- Ac2IrHg (No. 166): r²SCAN absorptive part ε_2 of the interband dielectric function averaged from 800 to 2500 nm 40
- Hf2RuSi2 (C2/m): r²SCAN absorptive part ε_2 of the interband dielectric function averaged from 800 to 2500 nm 32
- BaRhSb (No. 14): r²SCAN+rVV10 absorptive part ε_2 of the interband dielectric function averaged from 800 to 2500 nm 25
- BaScB12 (No. 225): r²SCAN absorptive part ε_2 of the interband dielectric function averaged from 800 to 2500 nm 7.0
- MoAlSi (P3212): r²SCAN absorptive part ε_2 of the interband dielectric function averaged from 800 to 2500 nm 14
- Ni2HfGe (P63/mmc): r²SCAN absorptive part ε_2 of the interband dielectric function averaged from 800 to 2500 nm 23
- SrAg2Sn2 (No. 12): r²SCAN absorptive part ε_2 of the interband dielectric function averaged from 800 to 2500 nm 12
- CoPt2Se6 (C2/m): r²SCAN+rVV10 absorptive part ε_2 of the interband dielectric function averaged from 800 to 2500 nm 13
- Y2CoRu3Si4 (No. 115): r²SCAN absorptive part ε_2 of the interband dielectric function averaged from 800 to 2500 nm 23
- Ti4NiRu (No. 123): r²SCAN absorptive part ε_2 of the interband dielectric function averaged from 800 to 2500 nm 39
- Ba2NiPd (No. 160): r²SCAN+rVV10 absorptive part ε_2 of the interband dielectric function averaged from 800 to 2500 nm 19
- Hf2AlSi3 (No. 38): r²SCAN absorptive part ε_2 of the interband dielectric function averaged from 800 to 2500 nm 28